{"formula": "CHCHCHCHCCHC adsorbed on the Ni (111) facet", "xc": "rev-vdW-DF2", "shortest bond from adsorbate C to surface Ni [Å]": 1.81, "longest C-C bond length within the adsorbate [Å]": 1.44}